DFT results

| Crystal | Space group | Case | Functional | Conduction band minimum below the vacuum level [eV] |
|---|---|---|---|---|
| FeYF6 | No. 12 | (100) facet, 7.9 Å thin film | HISS | 7.59 |